DFT results

* hexagonal CdSe in P6$_{3}$/mmc: r2SCAN energy difference ΔE with respect to the wurtzite phase 139.0 meV/atom